DFT results

| Formula | Space group | Theory | Volume [Å³ per atom] |
|---|---|---|---|
| Au2Al | Pnma, no. 62 | r2SCAN | 16.5 |
| GaSn3As5 | P3m1 | r2SCAN+rVV10 | 23.2 |
| WSb2F | P-3, no. 147 | r2SCAN+rVV10 | 22.2 |
| InReS3 | P-31m, no. 162 | r2SCAN+rVV10 | 20.4 |
| W2RhZn | P4mm, no. 99 | r2SCAN | 14.8 |
| CuCoO(AsO4) | Pnma, no. 62 | r2SCAN+U+rVV10 | 11.6 |
| pyrochlore Gd2Hf2O7 | - | r2SCAN | 13.3 |
| In3O4 | R-3m | r2SCAN | 14.4 |
| ZrTi2Si | I4/mmm, no. 139 | r2SCAN | 17.9 |
| ScInN | P4/nmm, no. 129 | r2SCAN | 16.4 |
| K2Na2Li2Co2O5 | P4_2/mnm, no. 136 | r2SCAN+U | 14.5 |
| SrYPd2Bi3 | Pmm2, no. 25 | r2SCAN | 27.3 |
| AgFeO(SeO3) | P2_1/c, no. 14 | r2SCAN+U+rVV10 | 12.7 |
| In2NbO5 | Pc | r2SCAN | 14.1 |
| Sc3MgSi | I4/mcm, no. 140 | r2SCAN | 21.6 |
| MgGe2Bi2 | P3m1 | r2SCAN+rVV10 | 27.7 |